1. 8-layer 3R-MoSe2 (AbA BcB CaC AbA BcB CaC AbA BcB), sites labeled bottom to top, uppercase for anions and lowercase for cations: r2SCAN+rVV10 (remark: not checked against measurements) mean electrostatic potential at layer 5's atoms minus layer 4's (from the bottom) -50.0 mV, electron transfer upward from layer 4 to layer 5 1.52 ×10¹² cm⁻², mean electrostatic potential at layer 6's atoms minus layer 5's (from the bottom) -50.0 mV, electron transfer upward from layer 5 to layer 6 1.52 ×10¹² cm⁻², mean electrostatic potential at layer 7's atoms minus layer 6's (from the bottom) -50.0 mV, electron transfer upward from layer 6 to layer 7 1.51 ×10¹² cm⁻²
2. low-density a-InGaZnO4 model with ρ = 4.75 g·cm⁻³, 12 non-hydroxyl O atoms (those within 4 Å of the defect) at interstitial H (charge -1; as a hydroxyl; nearest metals Ga at 2.4 Å, Zn at 2.7 Å, In at 2.7 Å, In at 2.9 Å and Ga at 2.9 Å): r²SCAN (remark: not checked against measurements; a learned potential made the glass; it may ionize in a larger cell; metals trap two of the electrons, and in HSE06 such forms are almost never as stable as charge +1; without the cell's charged background, about 0.2 eV higher per unit of positive charge) mean initial-state O 1s binding-energy shift (relative to the same atoms without the defect) -0.21 eV
3. Ag3/Mo(110), lowest-energy structure found, unreacted with the surface: PBEsol (remark: the same calculation in r2SCAN+rVV10 missed its lab check) binding energy per atom against isolated adatoms (positive if bound) 0.12 eV, energy to detach one atom as an isolated adatom 0.24 eV, energy per atom relative to the bulk metal -0.08 eV, binding energy per atom against free atoms (positive if bound) 3.16 eV
4. orthorhombic barium cerate (space group Pnma, No. 62): LDA static permittivity (at 0 K) 25.5
5. a single Al adatom on Al(111) with In in a quarter of its top layer: transition-state theory on PBEsol with r2SCAN+rVV10's prefactor (remark: not checked against measurements; the added element's arrangement is assumed) rate per path of hopping in the easiest direction (25 °C) 58000 s⁻¹, rate per path of hopping in the easiest direction (100 °C) 2e+06 s⁻¹, rate per path of hopping in the easiest direction (250 °C) 1.1e+08 s⁻¹, rate per path of hopping in the easiest direction (400 °C) 1e+09 s⁻¹
6. H-covered Ge(001)-2×1, reaction H* + H* → H2(g) (recombinative desorption; both atoms leave one Ge atom) with both atoms from the first of two neighbouring top atoms that aren't dimerised (GeH-H and SnH-H), 2.56 nm² cell: RPBE//r2SCAN+rVV10 (remark: r2SCAN+rVV10 missed its lab check on barriers) activation barrier 1.55 eV, reverse barrier (from the adsorbed products) 0.86 eV
7. an isolated pair of neutral Ne and Re atoms, lowest electronic state found, positive if the Re end is positive: scalar-relativistic r2SCAN dipole moment (3.25 Å apart) -0.31 D
8. gallium-I, relaxed using the r2SCAN functional, a the shortest axis and b the longest: LAK product ρλ of resistivity and mean free path (constant mean free path, along a) 11.5 ×10⁻¹⁶ Ω m², product ρλ of resistivity and mean free path (constant mean free path, along b) 78.7 ×10⁻¹⁶ Ω m², product ρλ of resistivity and mean free path (constant mean free path, along c) 26.2 ×10⁻¹⁶ Ω m², product ρλ of resistivity and mean free path (constant mean free path, from the conductivity's mean over directions) 21.8 ×10⁻¹⁶ Ω m²
9. amorphous Ga-Zn mixed oxide with a molar Ga-to-Zn ratio of 1:2, Ga atom (bonded to 4 O; 3.80 Å from the defect) (the lower in coupling of 2 such) at an O vacancy holding one H (charge -1; as H on metal; the missing O was bonded to 4 Zn; nearest metals Zn at 1.6 Å, Zn at 1.8 Å, Zn at 1.9 Å, Zn at 2.1 Å and Zn at 2.9 Å): LAK on r2SCAN geometries (remark: such values missed their lab check; a learned potential made the glass; it may ionize in a larger cell; metals trap two of the electrons, and in HSE06 such forms are almost never as stable as charge +1) quadrupole coupling C_Q of ⁷¹Ga -11.2 MHz
10. the aqueous cleavage of the Si-C bond of Si(CH2SiH3)(OH)2-CH2SiH3 (a cluster model of SiC or SiCO) by acid hydrolysis with H3O⁺, 3 further explicit waters, etchant at 1 mol/L, direct path with no adduct: r2SCAN-D4/SMD//B3LYP-D4 (remark: this method missed its lab check; probably too high, as the hydronium must stay beside the bond) Gibbs energy of the reactant complex relative to the separated reactants (25 °C) 22.4 kJ/mol, Gibbs energy of the first transition state relative to the separated reactants (H transfer, 25 °C) 141.6 kJ/mol, Gibbs energy of the intermediate relative to the separated reactants (with the bond whole, 25 °C) 116.9 kJ/mol, Gibbs energy of the product complex relative to the separated reactants (25 °C) -49.3 kJ/mol
11. clean Rh(111) surface, N atom (in C4H12N2Si; bonded to 2 C and Si) of reacted SiH2(NMe2)2 (split into C4H12N2Si (on Rh) and 2 × H (on Rh)), coverage = 1.01/nm2: r2SCAN+rVV10 (remark: other products may be lower) bond length N-C 1.45 Å, bond length N-Si 1.71 Å, height above the adsorbate-free surface's top heavy atom 3.4 Å
12. Pca2_1 Hf0.5Zr0.5O2:(Al,Y) with 3.12% Al and 3.12% Y on the cation sublattice and 1.56% charge-compensating V_O on the O sublattice, zero stress, one Hf15Zr15AlYO63 SQS supercell, coherent switching, oxygen moving across the cation planes, Pbcm pathway: HSE06 on r2SCAN+rVV10 geometries calculated band gap (at the transition state) 5.14 eV
13. gas-phase reaction NbF4I → NbF4 + I: a collision-limit estimate on PBE0-D3(BJ) (remark: not checked against measurements) log10 of an upper bound on the high-pressure rate constant in s⁻¹ (200 °C) -5.9, log10 of an upper bound on the high-pressure rate constant in s⁻¹ (300 °C) -2.0, log10 of an upper bound on the high-pressure rate constant in s⁻¹ (400 °C) 0.8
14. H-terminated Si(110) except at the reaction site, reaction GeH3C4H9(g) → GeH2C4H9* + H* (dissociative adsorption) at two bonded surface atoms (bare Si and bare Si), A = 1.25 nm² per surface cell: rev-vdW-DF2//r2SCAN+rVV10 (remark: r2SCAN+rVV10 missed its lab check on barriers; other bonds change too; the product isn't quite the equation's) reverse barrier 0.99 eV
15. gaseous B(SH)3: PBE0-D3(BJ) B-S distance (centre to ligand) 1.801 Å, intrinsic atomic orbital charge on the central B -0.16 e, Bader charge on the central B 1.74 e
16. the gas-phase dissociation Ta(NtBu)(OH)⁺ → Ta(NtBu) + OH⁺: ωB97M-V//ωB97X-D3(BJ) (remark: not checked against measurements) dissociation energy at 0 K 11.39 eV